Computed values

Calculations on As on C's site in C (Fd-3m) (charge 0, spin 1/2, about C3v symmetry, nucleus: C with 4 C at 1.53 to 1.55 Å, 4.38 Å from the atom with the most spin, mean of 3 alike) with DD-PBE0 on HSE06 geometries (remark: the cell is far too small for this state) yield an isotropic ¹³C hyperfine coupling constant of 36.7 MHz, a dipolar part of the ¹³C hyperfine interaction, (A∥ − A_iso)/2 of 0.34 MHz and a spin-up minus spin-down electron count in the atom's Voronoi cell of 0.008 electrons.
Calculations on a complex of an oxygen interstitial and a nitrogen interstitial in 4H-SiC (P6_3mc) (4H polytype, charge +2, spin 1/2, about Cs symmetry, nucleus: C with 4 Si at 1.77 to 1.91 Å, 2.78 Å from the atom with the most spin, mean of 2 alike) with PBEsol on HSE06 geometries yield an isotropic ¹³C hyperfine coupling constant of 18.2 MHz, a dipolar part of the ¹³C hyperfine interaction, (A∥ − A_iso)/2 of 2.63 MHz and a spin-up minus spin-down electron count in the atom's Voronoi cell of 0.026 electrons.